Simulation summary

Ti3Rh2Pt2 in C2/m by r²SCAN → E_f -0.90 eV atom⁻¹
Ti5AuSb3 in P6_3/mcm, Mössbauer hyperfine parameters of 121Sb by r²SCAN → Sb isomer shift δ (vs. InSb) 1.83 mm/s, quadrupolar coupling constant at the Sb nucleus -1.77 mm/s, Vzz(Sb) 4.04 ×10²¹ V/m², EFG asymmetry parameter η at the Sb site 0.06